Calculated properties

At the GGA-PBEsol level, the (010) face of In2PSb (Ima2, #46) (11.0-Å-thick slab) shows a surface energy of 0.45 J m-2.

At the optB86b-vdW level, the (010) face of Cd2HgTe3 (Imm2, #44) (20.7-Å-thick slab) shows a conduction band minimum below the vacuum level of 4.61 eV.

At the DFT-LDA level, the (100) face of ScCuOS (P4/nmm, #129) (14.4-Å-thick slab) (remark: doubtful: the cells may differ in a second way, such as a distortion that only some of them made, so their differences needn't come from the stated change) shows a conduction band minimum below the vacuum level of 2.98 eV.

At the GGA-PBEsol level, neutral Sn_Pd in Ba2Pd6SnP (R-3m, #166) (30-atom simulation cell, with respect to the elemental phases) shows a defect formation enthalpy ΔH_f of 0.77 eV.